interstitial B at the Σ5(210)[001] STGB in CsCl-type RuAl, solute concentration per unit boundary area: 0.84 nm⁻² | r2SCAN meta-GGA | minimum B-Ru distance 2.03 Å | minimum B-Al distance 2.28 Å | expansion normal to the boundary relative to the clean boundary 0.02 Å
B at the symmetric (112̄3)[11̄00] tilt GB in Ru (hcp), interstitial solute, N/A = 3.63 nm⁻² | r2SCAN meta-GGA | minimum B-Ru distance 2.14 Å | B solute Bader net charge -0.19 e | expansion normal to the boundary relative to the clean boundary 0.16 Å